DFT results

KCo₂Se₂ in I4/mmm, #139; r2SCAN; formation enthalpy: -0.5 eV/atom
V₃O₂N₂H in P6̄m2, #187; PBE; formation enthalpy: -1.5 eV/atom
MnCr₂O₅ in Cc, #9; r2SCAN+U; formation enthalpy: -2.1 eV/atom
BaCaF4 in P4/mmm; r2SCAN; formation enthalpy: -4.2 eV/atom
thortveitite-type indium germanate; r2SCAN; formation enthalpy: -1.8 eV/atom
YNO₄ in I4₁/amd, #141; r2SCAN; formation enthalpy: -1.5 eV/atom
LiScRh₂ in Fm3̄m, #225; PBE; formation enthalpy: -0.6 eV/atom
Sr2(SeO3)(SeO4) in P21/m; r2SCANh; formation enthalpy: -1.9 eV/atom